First-principles data

AM05 run on L12 FePd3, (311) slab, film thickness 6.9 Å finished: work function = 4.56 eV
r²SCAN+D3(BJ) run on Cu2PS4 in I-42m, tetragonal, (100) slab, film thickness 13.3 Å finished: work function = 6.01 eV